Calculated properties

We ran rev-vdW-DF2 on a supported Zn_4 cluster on 1L PtSe2 (1T polytype) (prior to any reaction with the substrate) (remark: the same calculation in r2SCAN+rVV10 missed its lab check; the flat form isn't level) and found that its energy of the heaped or upright form less the flat-lying form is 0.15 eV. When a supported In_6 cluster on 1L HfS2 (1T polytype) (prior to any reaction with the substrate) is calculated with r2SCAN+rVV10 (remark: this method missed its lab check; a larger cell may hold a lower, longer shape), the energy of the heaped or upright form less the flat-lying form is 0.39 eV. We ran r2SCAN+rVV10 on Re_2 cluster on α-cristobalite SiO2(101) with 4.9 single silanols per nm² (prior to any reaction with the substrate) (remark: this method missed its lab check; rests on an intact structure that is metastable against reacting with the surface) and found that its energy of the heaped or upright form less the flat-lying form is -0.22 eV. When Fe_4 on bare wz-ZnO(10-10) (prior to any reaction with the substrate) is calculated with r2SCAN+rVV10 (remark: this method missed its lab check; the flat form isn't level), the energy of the heaped or upright form less the flat-lying form is 0.29 eV.